A neutral Ga vacancy in VIrCoGa [F-43m] (32-atom cell) was studied in DFT (r2SCAN), where its N(E) within ~0.4 eV of E_F equals 0.444 states/eV per atom, its electron spin polarization in an energy window around E_F equals 69.21 %, its net μ_spin per cell equals 13.04 μB and its max. atomic spin moment m_s equals 1.554 μB.
Within BLYP, a Se substitutional on P in Ti4P3 (titanium phosphide) [I-43d] (1 of 12 replaced) is found to have a N(E) within ~0.4 eV of E_F of 0.770 states/eV per atom.
A Ni substitutional on Cu in MgPtCuIn intermetallic [F-43m] (1 of 8 replaced) was studied in DFT (r2SCAN), where its N(E) within ~0.4 eV of E_F equals 0.309 states/eV per atom.
Ba4In2Te3Se5 [P1] was studied in DFT-PBEsol, where its N(E) within ~0.4 eV of E_F equals 0.075 states/eV per atom.
Within SG4, Ag1 Cu2 Sb1 Se4 [I-42m] is found to have a N(E) within ~0.4 eV of E_F of 0.290 states/eV per atom.
A neutral Cu-on-Pt antisite (next to 4 Cu and 8 Pt) in Pt3Cu2 [P4/m] (30-atom cell) was studied in r2SCAN+SOC, where its N(E) within ~0.4 eV of E_F equals 0.901 states/eV per atom.
Within rev-vdW-DF2, a neutral Mg-on-Pt antisite defect (next to 4 Al and 8 Pt) in MgPt6Al intermetallic [P4/mmm] (32-atom simulation cell) is found to have a N(E) within ~0.4 eV of E_F of 0.633 states/eV per atom.
A Pb substitutional on Nb in HfNb2Mo intermetallic [P4/mmm] (1 of 16 replaced) was studied in DFT (r2SCAN), where its N(E) within ~0.4 eV of E_F equals 1.043 states/eV per atom.
Within hybrid DFT (HSE06), RuCo4Cu4 intermetallic [I4/mmm] is found to have a N(E) within ~0.4 eV of E_F of 0.315 states/eV per atom, an electron spin polarization in an energy window around E_F of -38.12 % and a max. atomic spin moment m_s of 2.223 μB.
Within hybrid DFT (HSE06), an Au substitutional on Pd in Zr3PtPd2Al3 intermetallic [P31m] (1 of 6 replaced) is found to have a N(E) within ~0.4 eV of E_F of 0.444 states/eV per atom.
A neutral In vacancy (4-fold site) in CuIn4MnSe8 [R3m] (28-atom cell) was studied in DFT-PBEsol, where its N(E) within ~0.4 eV of E_F equals 0.473 states/eV per atom, its electron spin polarization in an energy window around E_F equals 15.79 %, its net μ_spin per cell equals 5.733 μB and its max. atomic spin moment m_s equals 3.245 μB.
Within DFT-PBEsol, an Al substitutional on Si in Hf3Si2 (hafnium silicide) [P4/mbm] (1 of 12 replaced) is found to have a N(E) within ~0.4 eV of E_F of 0.662 states/eV per atom.